DFT results

Formula	Space group	System	Method	Remark	Result
a-In–Ga–Zn–O with cation ratio In:Ga:Zn = 3:1:2	-	O atom (bonded to 4 In at 2.10 to 2.24 Å), defect-free, melt-quenched sample 4	r2SCAN with semicore states	such values missed their lab check; a learned potential made the glass; the sign means little, as η is near 1	¹⁷O C_Q -1.61 MHz
amorphous In-Ga-Zn oxide (In:Ga:Zn = 2:1:2)	-	O atom (bonded to 1 In and 2 Zn at 1.90 to 2.10 Å), defect-free, quenched sample 4	r2SCAN with semicore states	such values missed their lab check; a learned potential made the glass	¹⁷O C_Q 4.14 MHz
gas-phase dissociative ionization e⁻ + TiCpMe → TiCp⁺ + CH3 + 2 e⁻	-	-	CCSD(T)//ωB97X-D3(BJ)	not checked against measurements	thermodynamic energy threshold E_thr at 0 K 8.63 eV
beta-Ga2O3	C2/m	Ca on Ga's site, in its lowest form at each charge	r2SCAN	not checked against measurements	ΔV_rel (q = -1, E_F = E_V) 12.7 Å^3; relaxation volume ΔV_rel of the -1 charge state, Fermi energy at the conduction band edge 5.5 Å^3; slope of defect formation energy vs. (001) biaxial tensile strain, charge state -1, Fermi level at VBM -226 meV/%; dE^f/dε under [100] uniaxial tension, charge state -1, E_F = E_V -49 meV/%
bare (0001)-oriented β-Si3N4 surface	-	surface Si atom (bonded to 3 N, and to Cl of the adsorbate; 0.3 Å below the adsorbate-free surface's top heavy atom) beside reacted SiCl4 (split into Cl3Si (on N and Si) and Cl (on Si)), surface concentration Γ = 0.67 nm⁻²	r2SCAN on r2SCAN+rVV10 geometries	the surface is metastable, as it has a lower form; other products may be lower	ground-state Bader charge of Si 2.97 e; final-state Bader charge of Si, including the core-hole charge 2.75 e
H interstitial in amorphous InGaZnO4	-	168-atom supercell, sample 6, E_F at the CBM, referenced to ½H2	r2SCAN	a learned potential made the glass; not checked against measurements	lowest defect formation energy over all sites, charge state +1 -1.19 eV; most-stable-site formation energy (charge -1, only hydridic H counted at -1) 1.00 eV; formation energy of a hydroxyl with two nearby trapped electrons at the most stable site in charge state -1 0.82 eV
wurtzite GaN	P63mc	interstitial Rh, net spin 0 μB at charge +3 and 1 μB at charge +2	DD-r2SCAN	such values missed their lab check	vertical emission energy for radiative capture of an electron by the defect in charge state +3 1.75 eV; Franck-Condon photoionization energy for electron release from charge +2 3.41 eV; photon energy of vertical emission on hole capture at charge +2, if radiative 0.28 eV; vertical excitation energy from the VBM to the defect level, initial charge state +3 1.94 eV
C	Fd-3m	Ge migration by the interstitial mechanism, path: the lowest for long-range travel, charge 0	HSE06	a change of spin could lower the barrier	migration barrier 7.97 eV